Calculated properties

Compound, Space group, Theory, Directional harmonic mean hole mass ⟨1/m_h*⟩⁻¹ [m_0], G_H [GPa], VRH Young's modulus [GPa], Maximum phonon frequency at Γ (simulation cell) [cm^-1], Mixing energy relative to Si2S3Se and Ge2S3Se in the Cm structure [meV/atom], ν (Hill average)
SiGe3S6Se2, P1, HSE06+D3(BJ), 1.405, 8.41, 21.87, 567.1, 2.330, 0.301